zinc-blende GaP (F-43m), Cd on Ga's site next to O on P's site, charge -1, spin 1/2, about C3v symmetry, nucleus: P with 4 Ga at 2.36 to 2.40 Å, 2.4 Å from the atom with the most spin, mean of 6 alike by PBEsol on HSE06 geometries (remark: this charge is never the stable one; probably depends on the cell's size; the isotropic part lacks core polarization; in a test radical the isotropic part was over 25% off the all-electron value) => isotropic ³¹P hyperfine coupling a 49.5 MHz, axial ³¹P hyperfine coupling b (A∥ = a + 2b) 4.12 MHz
zinc-blende InP, antisite indium on the phosphorus sublattice, charge +1, spin 3/2, about Td symmetry, nucleus: P with 4 In at 2.55 to 2.56 Å, 8.38 Å from the atom with the most spin, mean of 12 alike by HSE06 (remark: the isotropic part lacks core polarization) => isotropic ³¹P hyperfine coupling a 6.60 MHz, axial ³¹P hyperfine coupling b (A∥ = a + 2b) 1.70 MHz
HfSiO$_4$ (I4$_1$/amd, #141), phosphorus–titanium defect pair (P$_\text{Si}$–Ti$_\text{Hf}$), charge 0, spin 1/2, about C2v symmetry, nucleus: P with 4 O at 1.52 to 1.56 Å, part of the defect, 3.22 Å from the atom with the most spin by r²SCAN on HSE06 geometries (remark: the isotropic part lacks core polarization) => isotropic ³¹P hyperfine coupling a -0.52 MHz, axial ³¹P hyperfine coupling b (A∥ = a + 2b) -1.10 MHz
α-quartz SiO2 (P3221), P on Si's site next to Sn on Si's site, charge 0, spin 1/2, about C1 symmetry, nucleus: P with 4 O at 1.49 to 1.55 Å, part of the defect, 3.19 Å from the atom with the most spin by HSE06 (remark: the isotropic part lacks core polarization) => isotropic ³¹P hyperfine coupling a -0.58 MHz, axial ³¹P hyperfine coupling b (A∥ = a + 2b) 3.14 MHz
4H-SiC (P63mc), C on Si's site next to P on Si's site, 4H polytype, charge 0, spin 1/2, on the quasi-cubic site of Si and the quasi-cubic site of Si, about C1 symmetry, nucleus: P with 4 C at 1.71 to 1.84 Å, part of the defect, 3.53 Å from the atom with the most spin by r²SCAN on HSE06 geometries (remark: this charge is never the stable one; the isotropic part lacks core polarization) => isotropic ³¹P hyperfine coupling a -8.26 MHz, axial ³¹P hyperfine coupling b (A∥ = a + 2b) -0.62 MHz
diamond-cubic Ge (Fd-3m), P on Ge's site next to a vacancy of Ge, at the measured lattice, charge -2, spin 1/2, about Cs symmetry, nucleus: P with 3 Ge at 2.38 Å, part of the defect, 3.62 Å from the atom with the most spin by PBEsol on HSE06 geometries (remark: probably depends on the cell's size; sensitive to the k-mesh; the isotropic part lacks core polarization; in a test radical the isotropic part was over 25% off the all-electron value) => isotropic ³¹P hyperfine coupling a -3.17 MHz, axial ³¹P hyperfine coupling b (A∥ = a + 2b) 1.33 MHz
ZrSiO4 (I41/amd), P on Si's site next to a vacancy of Si, charge 0, spin 1/2, about Cs symmetry, nucleus: P with 4 O at 1.53 to 1.55 Å, part of the defect, 3.4 Å from the atom with the most spin by DD-PBE0 on HSE06 geometries (remark: the isotropic part lacks core polarization) => isotropic ³¹P hyperfine coupling a -0.07 MHz, axial ³¹P hyperfine coupling b (A∥ = a + 2b) 0.75 MHz